Formula & Symmetry & System & Method & Remark & Net spin on the atom (in its Voronoi cell) [electrons] \\
\hline
monoclinic hafnium oxide & #14 & La(Hf)-Sc(Hf) complex, charge -1, spin 1/2, about C1 symmetry, nucleus: Hf with 7 O at 2.01 to 2.32 Å, 2.07 Å from the atom with the most spin & r2SCAN on HSE06 geometries & this charge is never the stable one & -0.014 \\